Computed values

## WTiC₂ (P6̄m2, No. 187)
r2SCAN+SOC results
density of states N(E) averaged over approximately EF ± 0.4 eV: 0.370 states/eV per atom

## Zr4As5P3 (Pm), Sb substituting for As (site 3 of 5), 20% Sb
MS2 results
density of states N(E) averaged over approximately EF ± 0.4 eV: 0.179 states/eV per atom

## InAlAsSb (R3m), Si substituting for As, 14.3% Si
r²SCAN results
density of states N(E) averaged over approximately EF ± 0.4 eV: 0.396 states/eV per atom

## FeB-type TiB, neutral O at an interstitial site (Oᵢ), 32 atoms per supercell
PBE results
density of states N(E) averaged over approximately EF ± 0.4 eV: 0.492 states/eV per atom

## B19 TiPt (Pmma, No. 51), neutral antisite Pt on the Ti sublattice (Pt_Ti), 32 atoms per supercell
r²SCAN results
density of states N(E) averaged over approximately EF ± 0.4 eV: 0.820 states/eV per atom

## CoNi₃Si₂ (Pmc2₁, No. 26)
LDA results
density of states N(E) averaged over approximately EF ± 0.4 eV: 0.516 states/eV per atom

## TiP-type ZrAs, neutral H at an interstitial site (Hᵢ), 32 atoms per supercell
r²SCAN results
density of states N(E) averaged over approximately EF ± 0.4 eV: 0.362 states/eV per atom

## Ti₂TaNbSi₈ (Cm, No. 8), neutral Si vacancy defect (Vac_Si) (site 2 of 6), 24 atoms per supercell
LDA results
density of states N(E) averaged over approximately EF ± 0.4 eV: 0.306 states/eV per atom

## CoNiSn₄ (P4/mmm, No. 123)
LDA results
density of states N(E) averaged over approximately EF ± 0.4 eV: 0.430 states/eV per atom

## Pt₂AgZn (P4/mmm, No. 123), Al substituting for Ag (Al_Ag), site fraction 1/8
PBE results
density of states N(E) averaged over approximately EF ± 0.4 eV: 0.330 states/eV per atom

## NbWS₂Se₂ (P3m1, No. 156), neutral W vacancy defect (Vac_W), 24 atoms per supercell
LDA results
density of states N(E) averaged over approximately EF ± 0.4 eV: 0.658 states/eV per atom

## CrTaO4 (Cmmm)
PBEsol results
density of states N(E) averaged over approximately EF ± 0.4 eV: 0.137 states/eV per atom
spin polarization ratio near the Fermi energy: 83.00 %
maximum spin magnetic moment on a single atom: 2.742 μB

## TaIn₃ (P4/mmm, No. 123)
PBEsol results
density of states N(E) averaged over approximately EF ± 0.4 eV: 0.509 states/eV per atom

## Ti₃AlO₆ (R3, No. 146)
BLYP results
density of states N(E) averaged over approximately EF ± 0.4 eV: 0.571 states/eV per atom

## Fe3Co2Al (P4/mmm), neutral Fe vacancy (8-fold site), 24-atom cell
r2SCAN+rVV10 results
density of states N(E) averaged over approximately EF ± 0.4 eV: 0.616 states/eV per atom
spin polarization ratio near the Fermi energy: -52.58 %
net spin magnetic moment per cell: 42.09 μB
maximum spin magnetic moment on a single atom: 2.920 μB

## NaGa4 (I4/mmm), Cd substituting for Na, 1 in 5
PBE results
density of states N(E) averaged over approximately EF ± 0.4 eV: 0.259 states/eV per atom

## MoReS₃Te (P3m1, No. 156)
PBE+D3(BJ) results
density of states N(E) averaged over approximately EF ± 0.4 eV: 0.312 states/eV per atom

## HfZrCN (P4/mmm, No. 123), neutral Hf vacancy defect (Vac_Hf), 32 atoms per supercell
PBEsol results
density of states N(E) averaged over approximately EF ± 0.4 eV: 0.194 states/eV per atom

## TaAsBr, Ge substituting for As (Ge_As) in a sheet, doped with 14.3% germanium
PBEsol results
density of states N(E) averaged over approximately EF ± 0.4 eV: 0.526 states/eV per atom

## TiHfCN (R3m, No. 160), neutral N vacancy defect (Vac_N), 28 atoms per supercell
PBE results
density of states N(E) averaged over approximately EF ± 0.4 eV: 0.270 states/eV per atom

## TaS₂, neutral S vacancy defect (Vac_S) in a sheet, 36 atoms per supercell
PBEsol results
density of states N(E) averaged over approximately EF ± 0.4 eV: 0.337 states/eV per atom

## PtPdSi₂ (P4mm, No. 99), Al substituting for Si (Al_Si) (next to 4 Pd and 2 Pt), site fraction 1/16
PBEsol results
density of states N(E) averaged over approximately EF ± 0.4 eV: 0.189 states/eV per atom

## SnSiGe₂ (R3m, No. 160)
r²SCAN results
density of states N(E) averaged over approximately EF ± 0.4 eV: 0.063 states/eV per atom

## ZrSnS₂Se₂ (P2/m, No. 10)
LDA results
remark: doubtful
density of states N(E) averaged over approximately EF ± 0.4 eV: 0.182 states/eV per atom